Computed values

| Formula | Symmetry | System | Method | Remark | Highest optical phonon frequency at Γ [cm-1] |
|---|---|---|---|---|---|
| hcp Pb | P6₃/mmc | started as C2/m | r²SCAN | without LO-TO splitting | 57 |